Computed values

- ordered Hf0.8Zr0.2 [I4/m]: HISS lowest optical phonon frequency at Γ (imaginary shown as negative) 80.22 cm⁻¹
- ordered AlP0.25As0.25Sb0.5 [Pmm2]: DFT (r2SCAN) lowest optical phonon frequency at Γ (imaginary shown as negative) 63.17 cm⁻¹, orientation-averaged phonon thermal conductivity at 300 K 30.67 W/(m K), average lattice thermal conductivity of the isotopically pure crystal at 300 K 31.14 W/(m K)
- AlCu2BSe4 [I-4], +3% strain along [001], no Poisson relaxation: DFT-PBEsol lowest optical phonon frequency at Γ (imaginary shown as negative) 69.77 cm⁻¹
- Cu2MgSiSeTe3 [Cm], under biaxial strain of +2.25% in the (001) plane: DFT (r2SCAN) lowest optical phonon frequency at Γ (imaginary shown as negative) 53.04 cm⁻¹
- ScAsS3Se [P1], keeping the GaAsS3Se lattice: DFT (r2SCAN) lowest optical phonon frequency at Γ (imaginary shown as negative) 64.19 cm⁻¹, average ε∞ 6.395, long-wavelength index of refraction (isotropic average) 2.529
- V2Nb2CN [P3m1]: DFT (r2SCAN) lowest optical phonon frequency at Γ (imaginary shown as negative) 81.20 cm⁻¹
- Al8Pt3Ni [Pm-3m]: DFT (r2SCAN) lowest optical phonon frequency at Γ (imaginary shown as negative) 108.2 cm⁻¹
- ordered In0.6Al0.4Sb0.4As0.6 [R3m], +2% [1-100] uniaxial strain: DFT (r2SCAN) lowest optical phonon frequency at Γ (imaginary shown as negative) 30.38 cm⁻¹
- RhIrMo2 [P4/mmm]: hybrid DFT (HSE06) lowest optical phonon frequency at Γ (imaginary shown as negative) 119.4 cm⁻¹
- ordered AlP0.4As0.2Sb0.4 [R3m], under biaxial strain of -2% in the (0001) plane: PET-OMat-S (machine-learned potential) lowest optical phonon frequency at Γ (imaginary shown as negative) 36.48 cm⁻¹
- NbHfTi2C4 [P4mm]: DFT-PBEsol lowest optical phonon frequency at Γ (imaginary shown as negative) 146.7 cm⁻¹, basal-plane resistivity due to electron-phonon scattering at 300 K 21.61 μΩ-cm, phonon-induced electrical resistivity in the c direction at 300 K 16.57 μΩ-cm, EPC constant λ 0.433, electron mean free path at 300 K 7.592 nm
- ordered ScMoSn0.75Ge0.25 [I4mm], keeping the Sc4Nb4Sn3Ge lattice: PET-OMat-S (machine-learned potential) lowest optical phonon frequency at Γ (imaginary shown as negative) -39.41 cm⁻¹
- Heusler Fe2MnSi, under biaxial strain of +1.6% in the (110) plane: PET-OMat-S (machine-learned potential) lowest optical phonon frequency at Γ (imaginary shown as negative) 246.6 cm⁻¹
- PdLa2Mg2 [I4/mmm]: DFT-PBEsol lowest optical phonon frequency at Γ (imaginary shown as negative) 49.46 cm⁻¹
- SnPtLi2 [F-43m]: DFT (r2SCAN) lowest optical phonon frequency at Γ (imaginary shown as negative) 132.9 cm⁻¹, EPC constant λ 0.432, electron mean free path at 300 K 10.78 nm
- NiFe2Hf3 [P4/mmm]: WC lowest optical phonon frequency at Γ (imaginary shown as negative) 63.60 cm⁻¹
- δ-SnAu [P63/mmc], +0.5% [11-20] uniaxial strain: DFT (r2SCAN) (remark: doubtful: the k-mesh, or the interpolation on it, may be too coarse) lowest optical phonon frequency at Γ (imaginary shown as negative) 48.65 cm⁻¹, EPC constant λ 0.542, electron mean free path at 300 K 9.742 nm
- HfGa2MgO6 [R3], +2.4% [11-20] uniaxial strain: DFT (r2SCAN) lowest optical phonon frequency at Γ (imaginary shown as negative) 140.3 cm⁻¹, average ε∞ 3.957, long-wavelength index of refraction (isotropic average) 1.989
- AlYO2S [P4mm], keeping the BiAlO2S lattice: DFT-PBEsol lowest optical phonon frequency at Γ (imaginary shown as negative) 182.7 cm⁻¹
- CdPb2As2 [R-3m], on the lattice of CdSn2As2: r2SCAN+rVV10 lowest optical phonon frequency at Γ (imaginary shown as negative) 58.74 cm⁻¹
- Li2SrTe2 [I4/mmm]: PET-OMAD-S (machine-learned potential) lowest optical phonon frequency at Γ (imaginary shown as negative) 66.85 cm⁻¹
- ZnPt2Rh [Cmmm], under biaxial strain of -3% in the (001) plane: PET-OMat-S (machine-learned potential) lowest optical phonon frequency at Γ (imaginary shown as negative) 67.62 cm⁻¹
- LaOs2Al2B [P4/mmm]: DFT-PBEsol lowest optical phonon frequency at Γ (imaginary shown as negative) 78.36 cm⁻¹
- ordered Ba2As0.5P0.5 [P4/mmm]: hybrid DFT (HSE06) lowest optical phonon frequency at Γ (imaginary shown as negative) 35.83 cm⁻¹